First-principles data

According to DFT-PBEsol, TiV3C4 (Pmm2) has a lowest zone-center optical phonon frequency (negative if imaginary) of 130.6 cm-1.

At the PET-OMAD-S (machine-learned potential) level, CsNa2Bi (Pmmn) (under 3 GPa pressure) (remark: doubtful: the result may have an error that comes from the set-up or the analysis; without LO-TO splitting) shows a top zone-centre optical mode of 172 cm-1.